First-principles data

[r²SCAN] BiTa3O9 (space group P-3m1): shear modulus = 42 GPa, Young's modulus = 106 GPa
[the study of a defect (r2SCAN, against HSE06's band edges, with one trapped carrier's self-interaction removed)] ordered In1.5Al0.5Se0.5S2.5 (space group P31), Zn_In center: defect's formation energy in mid-gap, under the growth that favours it = 0.88 eV